First-principles data

SnGe5 (tin germanide) (space group P-3m1), neutral vacancy on the Ge sublattice (site 5 of 5), 36-atom host supercell; hybrid DFT (HSE06); density of states within about 0.4 eV of the Fermi energy: 0.161 states/eV per atom